Simulation summary

| Compound | System | Method | Mean electron effective mass [m_e] |
|---|---|---|---|
| 2H-tungsten ditelluride | atomically thin sheet, number of layers: 1 | PBE+SOC | 0.39 |